Sr<sub>2</sub>Li<sub>2</sub>HfSe<sub>5</sub> in C2/m was studied in hybrid DFT (HSE06), where its average volume per atom equals 24.5 Å^3/atom.